Calculated properties

formula  space group  functional  E_f [eV atom⁻¹]
Nb3W2Mo2  R-3m  r2SCAN  -0.1
Ba3GaBi  C2/m  r2SCAN+rVV10  -0.7
CuCdZnF6  C2/c  r2SCAN+U  -2.3
Na2PbRh2O6  C2/m  r2SCAN  -1.3
RbSnO(AsO4)  Pna21  r2SCAN  -1.8
Sc5CdZn4  P4/mmm  r2SCAN  -0.4
NaLa2AlS5  Cmc21  r2SCAN  -2.0
NiRhCu6  Amm2  r2SCAN  0.0
K3MnU2Se6  C2/m  r2SCAN+rVV10  -1.5
Cs2GeTe3  C2/m  r2SCAN+rVV10  -0.8
PuBrF2  Cmcm  r2SCAN  -3.4
Sc11Ni4In9  Cmmm  r2SCAN  -0.6
NaSeS2  C2/c  r2SCAN+rVV10  -0.5
KBaAuS2  P2/c  r2SCAN+rVV10  -1.4
GdTeI  Pmmn  r2SCAN+rVV10  -1.6
Hf5FeRh4  P4/mmm  r2SCAN  -0.7